At the LDA level, NbMoV₄ intermetallic (I4̄m2, no. 119) (remark: doubtful: it includes the strain energy of another functional's geometry) shows a ΔE_mix vs. Fd3̄m NbV₂ and Fd3̄m MoV₂ of -24.63 meV per atom.